We ran PBEsol ΔSCF on r2SCAN+rVV10 geometries on a surface N atom (bonded to 2 H and 2 Si; donating an H bond to Cl, donating 2 H bonds to O; 1.3 Å below the adsorbate-free surface's top heavy atom) beside intact adsorbed TaCl5 on OH/NH-terminated β-Si3N4(0001) with 6.0 OH nm⁻² and 6.0 NH nm⁻² (coverage = 0.67/nm2) (remark: its lab check passed, but had no case like this; the surface is metastable, as it has a lower form; a bond of the surface opens) and found that its N 1s binding energy (referenced to the vacuum level of the adsorbate-free surface, calibrated to one measured line) is 405.61 eV and its XPS chemical shift of N 1s from the substrate component is 2.69 eV.